Computed values

Formula  System  Method  Remark  Nickel solute magnetic moment [μB]
Ni at the Σ3 (112)[1-10] symmetric tilt grain boundary in fcc Rh  substituting for Rh, 2.83 solute atoms per nm²  DFT (LDA)  the functionals differ on the solute's moment  0.00